| Compound | Symmetry | System | Functional | Remark | Result |
|---|---|---|---|---|---|
| MgFeO2(11-20) slab | R-3m | t_film = 7.4 Å | PBEsol | - | average nearest-neighbor distance ⟨dNN⟩ 2.018 Å; distance between the top and bottom atomic planes of the slab 5.834 Å; shortest interatomic distance 1.994 Å |
| Ti2CoAl3(110) slab | P4mm | t_film = 6.1 Å | PBEsol | - | average nearest-neighbor distance ⟨dNN⟩ 2.545 Å; distance between the top and bottom atomic planes of the slab 4.561 Å; shortest interatomic distance 2.332 Å |
| Li2MgSnGe2(11-20) slab | R3m | t_film = 9.0 Å | PBE | - | average nearest-neighbor distance ⟨dNN⟩ 2.703 Å; distance between the top and bottom atomic planes of the slab 7.466 Å; shortest interatomic distance 2.637 Å |
| Mo2Re(100) slab | Fmmm | t_film = 7.8 Å | PBEsol | - | average nearest-neighbor distance ⟨dNN⟩ 2.563 Å; distance between the top and bottom atomic planes of the slab 6.040 Å; shortest interatomic distance 2.477 Å |
| TaW(010) slab | Cmmm | t_film = 9.1 Å | PBEsol | - | average nearest-neighbor distance ⟨dNN⟩ 2.722 Å; distance between the top and bottom atomic planes of the slab 6.897 Å; shortest interatomic distance 2.676 Å |
| niobium iron antimonide half-Heusler(110) slab | - | t_film = 10.5 Å | PBE | doubtful | average nearest-neighbor distance ⟨dNN⟩ 2.486 Å; distance between the top and bottom atomic planes of the slab 8.792 Å; shortest interatomic distance 2.376 Å |
| rubidium hexabromoantimonate(IV) (Rb2SbBr6) | Fm-3m | (111) surface, t_film = 12.3 Å | PBEsol | - | average nearest-neighbor distance ⟨dNN⟩ 2.888 Å; distance between the top and bottom atomic planes of the slab 9.160 Å; shortest interatomic distance 2.675 Å |
| tetragonal strontium titanate(100) slab | - | t_film = 5.6 Å | PBE | - | average nearest-neighbor distance ⟨dNN⟩ 1.974 Å; distance between the top and bottom atomic planes of the slab 4.701 Å; shortest interatomic distance 1.779 Å |
| Fe2CoNi(110) slab | P4/mmm | t_film = 6.8 Å | LDA | - | average nearest-neighbor distance ⟨dNN⟩ 2.388 Å; distance between the top and bottom atomic planes of the slab 5.194 Å; shortest interatomic distance 2.382 Å |
| baddeleyite (zirconia) | - | (010) surface, t_film = 5.2 Å | PBE | - | average nearest-neighbor distance ⟨dNN⟩ 1.974 Å; distance between the top and bottom atomic planes of the slab 4.144 Å; shortest interatomic distance 1.928 Å |
| rutile TiO2 | P42/mnm | (100) surface, 6.9 Å film | PBEsol | - | average nearest-neighbor distance ⟨dNN⟩ 1.869 Å; distance between the top and bottom atomic planes of the slab 6.463 Å; shortest interatomic distance 1.842 Å |
| Cd2Hg2S3Se(11-20) slab | P3m1 | t_film = 4.3 Å | PBE | - | average nearest-neighbor distance ⟨dNN⟩ 2.486 Å; distance between the top and bottom atomic planes of the slab 2.767 Å; shortest interatomic distance 2.463 Å |
| Al2NP(11-20) slab | P3m1 | t_film = 7.0 Å | PBE | - | average nearest-neighbor distance ⟨dNN⟩ 1.972 Å; distance between the top and bottom atomic planes of the slab 6.390 Å; shortest interatomic distance 1.816 Å |
| rock-salt magnesium selenide(001) slab | - | t_film = 13.6 Å | r2SCAN | - | average nearest-neighbor distance ⟨dNN⟩ 2.684 Å; distance between the top and bottom atomic planes of the slab 11.11 Å; shortest interatomic distance 2.612 Å |
| ScGaAlN3 | Imm2 | (010) surface, 8.8 Å film | PBE | - | average nearest-neighbor distance ⟨dNN⟩ 2.087 Å; distance between the top and bottom atomic planes of the slab 6.578 Å; shortest interatomic distance 2.046 Å |
| TiSSe | P3m1 | two-dimensional structure, 2 layers thick | PBE+D3(BJ) | - | average nearest-neighbor distance ⟨dNN⟩ 2.454 Å; z_max − z_min of the atomic positions 8.858 Å; average interlayer spacing 5.958 Å |
| wurtzite aluminum nitride(10-10) slab | - | t_film = 10.8 Å | PBEsol | - | average nearest-neighbor distance ⟨dNN⟩ 1.840 Å; distance between the top and bottom atomic planes of the slab 8.900 Å; shortest interatomic distance 1.768 Å |
| LuRu2Si2(100) slab | I4/mmm | t_film = 4.2 Å | PBE | - | average nearest-neighbor distance ⟨dNN⟩ 2.476 Å; distance between the top and bottom atomic planes of the slab 2.287 Å; shortest interatomic distance 2.366 Å |
| Ni2GaBi(100) slab | Pmn21 | t_film = 6.1 Å | PBE | - | average nearest-neighbor distance ⟨dNN⟩ 2.469 Å; distance between the top and bottom atomic planes of the slab 4.616 Å; shortest interatomic distance 2.349 Å |
| ZrWC2 | P-6m2 | (11-20) surface, 6.1 Å film | PBEsol | - | average nearest-neighbor distance ⟨dNN⟩ 2.080 Å; distance between the top and bottom atomic planes of the slab 4.825 Å; shortest interatomic distance 1.976 Å |
| C38-type manganese aluminum germanide(100) slab | - | t_film = 3.8 Å | PBEsol | - | average nearest-neighbor distance ⟨dNN⟩ 2.492 Å; distance between the top and bottom atomic planes of the slab 2.652 Å; shortest interatomic distance 2.486 Å |
| HfZr2CN2 | Immm | (010) surface, 9.2 Å film | PBE | - | average nearest-neighbor distance ⟨dNN⟩ 2.206 Å; distance between the top and bottom atomic planes of the slab 7.001 Å; shortest interatomic distance 2.123 Å |
| PdNiGeSi | Pmm2 | (110) surface, 4.6 Å film | PBEsol | - | average nearest-neighbor distance ⟨dNN⟩ 2.417 Å; distance between the top and bottom atomic planes of the slab 2.594 Å; shortest interatomic distance 2.365 Å |
| beta-zirconium nitride chloride | - | two-dimensional structure, 2 layers thick | PBE+D3(BJ) | - | average nearest-neighbor distance ⟨dNN⟩ 2.336 Å; z_max − z_min of the atomic positions 15.44 Å; average interlayer spacing 9.200 Å |
| palladium diarsenide (PdAs2) | - | (001) surface slab, thickness ≈ 9 Å, Sb substituted for the outermost As | PBEsol | - | average nearest-neighbor distance ⟨dNN⟩ 2.472 Å; z_max − z_min of the atomic positions 7.818 Å; distance from a substituent to the closest unsubstituted atom of the slab 2.607 Å |
| IrAl3 | R-3m | (11-20) surface, 5.8 Å film | r2SCAN | - | average nearest-neighbor distance ⟨dNN⟩ 2.549 Å; distance between the top and bottom atomic planes of the slab 4.373 Å; shortest interatomic distance 2.446 Å |
| CoZn(10-10) slab | P63/mmc | t_film = 9.0 Å | PBE | - | average nearest-neighbor distance ⟨dNN⟩ 2.466 Å; distance between the top and bottom atomic planes of the slab 7.379 Å; shortest interatomic distance 2.344 Å |
| MgZnO2 | R-3m | (11-20) surface, 4.6 Å film | PBE | - | average nearest-neighbor distance ⟨dNN⟩ 2.073 Å; distance between the top and bottom atomic planes of the slab 2.946 Å; shortest interatomic distance 2.027 Å |
| zinc thiogallate (ZnGa2S4) | I-42m | (101) surface, t_film = 18.6 Å | r2SCAN | - | average nearest-neighbor distance ⟨dNN⟩ 2.260 Å; distance between the top and bottom atomic planes of the slab 17.82 Å |
| LiAg2Ga(110) slab | Fm-3m | t_film = 4.4 Å | PBEsol | - | average nearest-neighbor distance ⟨dNN⟩ 2.695 Å; distance between the top and bottom atomic planes of the slab 3.119 Å; shortest interatomic distance 2.641 Å |
| ordered PbSe0.8Te0.2(100) slab | C2/m | t_film = 12.6 Å | PBEsol | - | average nearest-neighbor distance ⟨dNN⟩ 2.890 Å; distance between the top and bottom atomic planes of the slab 11.18 Å; shortest interatomic distance 2.802 Å |
| TaNbCN(11-20) slab | R3m | t_film = 7.9 Å | PBE | - | average nearest-neighbor distance ⟨dNN⟩ 2.097 Å; distance between the top and bottom atomic planes of the slab 6.389 Å; shortest interatomic distance 2.043 Å |